ZrGe2N4 [Cc, monoclinic], vanadium substituting for Zr, sublattice concentration 1/4
functional: DFT (LDA)
computed highest occupied to lowest unoccupied eigenvalue gap: 0.000 eV

PtTmP [P-6m2, hexagonal], neutral P on the Pt site, 24-atom cell, μi = μi(pure element)
functional: DFT-HSE06
remark: doubtful: it includes the strain energy of another functional's geometry
formation enthalpy: -5.37 eV

Rb2Ga2Se3S [P1]
functional: DFT-PBEsol
bulk modulus K: 15 GPa

Zn2Au2Ba3P4 [P-3m1, trigonal], neutral Au-site vacancy, 33-site supercell
functional: DFT-HSE06
electronic density of states near the Fermi level (within about 0.4 eV): 0.078 states/eV per atom

PtLaMg2 [Cmcm, orthorhombic], Li substituting for Mg, sublattice concentration 1/12
functional: r2SCAN+SOC
electronic density of states near the Fermi level (within about 0.4 eV): 0.549 states/eV per atom

HgAg2GeSe3Te [Cm, monoclinic], (010) slab, d_slab = 12.6 Å
functional: DFT (LDA)
remark: doubtful: it includes the strain energy of another functional's geometry
surface energy per unit area: 0.44 J/m2

Pd2LaSbP [P4/nmm, tetragonal]
functional: DFT-r2SCAN
mean atomic volume: 20.5 Å^3/atom

InNi2La [P63/mmc, hexagonal], (10-10) slab, d_slab = 11.5 Å
functional: GAM
workfunction: 3.22 eV

Ge5S2SeTe2 [Cm]
functional: WC
remark: doubtful: it includes the strain energy of another functional's geometry
E_form: -0.17 eV per atom

ordered SnSe0.5S0.5Te [Pm, monoclinic]
functional: DFT-HSE06
computed band gap Eg: 0.00 eV

CuSr2 [I4/mmm, tetragonal]
functional: DFT-PBEsol
mean atomic volume: 33.1 Å^3/atom

ordered Ga0.5Al0.5P0.875As0.125 [Cm, monoclinic], Si substituting for P (site 6 of 7), sublattice concentration 1/21
functional: DFT (LDA)
remark: doubtful: it includes the strain energy of another functional's geometry
energy of substitution: 2.41 eV

Ag2SrTe2 [C2/c, monoclinic], (001) slab, d_slab = 10.1 Å
functional: HISS
VBM depth below vacuum: 5.43 eV

Zn3FeHf4 [P4/mmm, tetragonal], neutral Hf-site vacancy (14-fold site), 32-atom cell, μi = μi(pure element)
functional: DFT-PBEsol
formation enthalpy: 2.39 eV

GaNiPd [P4/nmm, tetragonal], Ag substituting for Pd, sublattice concentration 1/8
functional: DFT-r2SCAN
lattice parameter a: 3.540 angstrom
lattice constant c: 6.453 angstrom
avg. dopant–NN distance (13 neighbors): 2.859 angstrom
change in cell volume per atom: 0.864 %

AuTaHf2 [P4/mmm, tetragonal]
functional: PET-MAD-S 1.6 (machine-learned potential)
remark: doubtful: it relaxed to a cell whose proportions differ from the given one's by over 8%
E_form: -0.28 eV per atom